Calculated properties

formula	system	method	remark	ground-state intrinsic atomic orbital charge q$_{IAO}$ of O [e]
HfO$_2$/SiO$_2$ (La-doped) on Si(001)	O atom (bonded to 2 Hf at 2.00 to 2.07 Å and 1 La at 2.46 Å; 0.2 Å into the amorphous HfO2 from the SiO2/HfO2 interface nearest the channel's lower face) in a stack	DFT-HSE06	one small model of the interface	-0.74
a-ZrO$_2$/a-Al$_2$O$_3$ stack	O atom (bonded to 4 Al at 1.79 to 2.06 Å; 4.5 Å from the defect's centre; 4.1 Å into the amorphous Al2O3 from the interface) at an O vacancy (charge 0; 3.1 Å into the amorphous Al2O3 from the interface) in a stack	DFT-HSE06	one small model of the interface; includes a wider rearrangement of the stack	-0.86
Si(001)–SiO$_2$ interface model 4	O atom (bonded to 2 Si at 1.63 to 1.64 Å with an angle of 138°; 3.2 Å from the defect's centre; 0.1 Å into the Si from the interface) at a Si dangling bond (backed by three Si, a centre of the Pb family) (charge 0; spin moment 1 μB; 1.3 Å into the Si from the interface) in a stack	DFT-HSE06	one small model of the interface	-0.89
amorphous Al2O3 on amorphous SiO2	O atom (bonded to 3 Al at 1.75 to 1.81 Å; 1.8 Å into the amorphous Al2O3 from the interface) in a stack	DFT-HSE06	one small model of the interface	-0.91